Calculated properties

r2SCAN+rVV10 predicts that AuCs2H2 in R-3m has an average volume per atom of 43.6 Å³ per atom.
r²SCAN gives In3Pt2 in P-3m1 a calculated VBM–CBM gap of 0.00 eV.
r²SCAN predicts that CsGaGeO6Ti in C2 has an E_f of -2.33 eV per atom.
r²SCAN gives BeTe2Zn in Cmmm an average volume per atom of 26.9 Å³ per atom.
HSE predicts that OSe3Si2 in P-4n2 has a calculated VBM–CBM gap of 3.11 eV.
r2SCAN+rVV10 gives a (011)-oriented BCu2KS3 surface in Pnma an E_vac − E_VBM of 4.36 eV.
r²SCAN gives BaO11Ti5 in P2_1/c a bulk modulus B0 of 140 GPa.
r2SCAN+rVV10 gives a (10-1)-oriented Ni2SbTaTe2 surface in P2_1/m (spin-unpolarized) a surface energy σ of 0.25 J/m^2.
r²SCAN gives Fe3MnSi4 in R3 a net magnetic moment μ of 0.65 μB/atom.
r²SCAN predicts that Au2NbRe2TaTi2 in Pmma has a density of 14.46 g/cm³, a formation energy ΔEcp relative to the most competing phases of 4 meV per atom, a cohesive energy of the solid of 6.10 eV per atom and a N(EF) of 0.33 per eV per atom.
r²SCAN predicts that Ag4O5Si in I-4 has an E_f of -0.88 eV per atom.
r²SCAN gives CsPdRh2Te6 in P-31m a density of 6.76 g/cm³, a formation energy ΔEcp relative to the most competing phases of 54 meV per atom, a cohesive energy of the solid of 3.47 eV per atom and a N(EF) of 0.39 per eV per atom.
the study of doping limits (r2SCAN, against HSE06's band edges) predicts that Ba2CaO6 in C2/c has an EF − EV at the p-type doping limit of -0.11 eV and an n-type Fermi-level pinning position below the conduction band edge of 2.15 eV.
r²SCAN predicts that a (112)-oriented NbTa surface in Cmmm has a surface energy σ of 2.63 J/m^2.
r²SCAN predicts that Cu3LiTe4Ti in P-43m has a shear modulus G of 17 GPa and a Young's modulus of 45 GPa.
r²SCAN predicts that DyRuBeSi in P21/m has an average volume per atom of 16.1 Å³ per atom.
r2SCAN+rVV10 gives a (001)-oriented Cr2O8Ti surface in C2/m (remark: the crystal distorts in a learned potential) an ionization potential (semilocal DFT) of 8.78 eV and a χ (semilocal DFT) of 6.94 eV.
r²SCAN gives a (01-1)-oriented Al7Cu15Ga8SrTe32Zn surface in P1 (remark: may be polar) a surface energy σ of 0.38 J/m^2.
r2SCAN+rVV10 gives Bi4KSb8Sn2Ti12 in Pmm2 a density of 6.55 g/cm³, a formation energy ΔEcp relative to the most competing phases of 94 meV per atom, a cohesive energy of the solid of 4.08 eV per atom and a N(EF) of 0.56 per eV per atom.
r²SCAN predicts that a (211)-oriented CoMnNb surface in Imma has a surface energy σ of 2.54 J/m^2.
r²SCAN predicts that HSe2Y in Pmn2_1 has an average volume per atom of 23.6 Å³ per atom.
GGA-PBEsol predicts that a (001)-oriented C10Mo13 surface in Imm2 has a surface energy σ of 1.62 J/m^2.
r²SCAN gives Al2SiZr in I-4m2 a net magnetic moment μ of 0.00 μB/atom.
r2SCAN+U+rVV10 gives Co9H17O21Re in P3m1 an average volume per atom of 11.6 Å³ per atom.